DFT results

When B incorporated on the Zn sublattice in stannite-type Cu2ZnSiTe4 (on 1 of 4 sublattice sites) is calculated with DFT-r2SCAN, the lattice constant a is 5.955 Å, the length of lattice vector c is 11.74 Å, the ⟨d⟩ from the doped site to its 4 NNs is 2.347 Å and the volume change per atom is -2.138 %.

We ran DFT-r2SCAN on Ag substituting for Ca in CaSnO3 (R-3) (1 in 8) and found that its lattice constant a is 5.495 Å, its length of lattice vector c is 15.31 Å, its ⟨d⟩ from the doped site to its 6 NNs is 2.371 Å and its volume change per atom is -0.182 %.

We ran DFT-HSE06 on Zn substituting for Si in β-cristobalite SiO2 (I-42d) (1 in 8) and found that its lattice constant a is 4.924 Å, its length of lattice vector c is 7.723 Å, its ⟨d⟩ from the doped site to its 4 NNs is 1.894 Å and its volume change per atom is 1.552 %.

We ran DFT-r2SCAN on In3GaP2Sb2 (No. 160) and found that its lattice constant a is 4.327 Å and its length of lattice vector c is 42.54 Å.

We ran DFT-r2SCAN on Ba2CuSn3 (No. 69) and found that its lattice constant a is 9.392 Å, its lattice parameter b is 10.28 Å and its length of lattice vector c is 16.30 Å.

When In incorporated on the Ag sublattice (next to 1 Ag and 11 Pt) in Pt13Ag3 (No. 38) (on 1 of 6 sublattice sites) is calculated with DFT-r2SCAN, the lattice constant a is 7.950 Å, the lattice parameter b is 7.962 Å, the length of lattice vector c is 7.899 Å, the ⟨d⟩ from the doped site to its 12 NNs is 2.818 Å and the volume change per atom is 0.403 %.

We ran DFT-r2SCAN on Co5B2Si (No. 69) and found that its lattice constant a is 7.781 Å, its lattice parameter b is 7.787 Å and its length of lattice vector c is 9.762 Å.

We ran DFT-r2SCAN on Ge incorporated on the O sublattice (6-fold site) in A-type La2O3 (on 1 of 18 sublattice sites) and found that its lattice constant a is 3.971 Å, its length of lattice vector c is 6.297 Å, its ⟨d⟩ from the doped site to its 6 NNs is 2.976 Å and its volume change per atom is 5.004 %.

When Zr2Nb2C3 (No. 166) is calculated with DFT-r2SCAN, the lattice constant a is 3.225 Å and the length of lattice vector c is 31.66 Å.

When Sn incorporated on the Sb sublattice in ordered Ga0.25Al0.75Sb (No. 121) (on 1 of 20 sublattice sites) is calculated with DFT-r2SCAN, the lattice constant a is 6.169 Å, the length of lattice vector c is 12.33 Å, the ⟨d⟩ from the doped site to its 4 NNs is 2.638 Å and the volume change per atom is 0.084 %.

We ran DFT-r2SCAN on In2AlPSb2 (P3m1) and found that its lattice constant a is 4.385 Å and its length of lattice vector c is 21.63 Å.

When SrPtAl6 (P4/mmm) is calculated with DFT-r2SCAN, the lattice constant a is 4.330 Å, the length of lattice vector c is 8.514 Å, the mass density is 4.625 g/cm3, the mean nearest-neighbour (NN) spacing is 2.669 Å and the mean interatomic distance between platinum and its 8 nearest neighbouring atoms is 2.571 Å.

When In incorporated on the Tl sublattice in NaMoTl2F6 (No. 225) (on 1 of 6 sublattice sites) is calculated with DFT-r2SCAN, the lattice constant a is 8.601 Å, the ⟨d⟩ from the doped site to its 12 NNs is 3.042 Å and the volume change per atom is -0.019 %.

When a (100) film of TiVAl2 (about 8 Å thick ({110} on the underlying tetragonal axes)) is calculated with DFT-PBEsol, the lattice constant a is 3.853 Å, the lattice parameter b is 7.970 Å, the mean nearest-neighbour (NN) spacing is 2.657 Å and the geometric thickness (center to center of the outermost atoms) is 5.842 Å.

We ran DFT-r2SCAN on vanadium incorporated on the Sc sublattice in YScO2 (No. 166) (on 1 of 7 sublattice sites) and found that its lattice constant a is 3.557 Å, its length of lattice vector c is 18.13 Å, its ⟨d⟩ from the doped site to its 2 NNs is 1.890 Å and its volume change per atom is -0.902 %.

When Au incorporated on the Ge sublattice in GeS2 (No. 122) (on 1 of 10 sublattice sites) is calculated with DFT-r2SCAN, the lattice constant a is 5.888 Å, the length of lattice vector c is 8.476 Å, the ⟨d⟩ from the doped site to its 4 NNs is 2.347 Å and the volume change per atom is 1.676 %.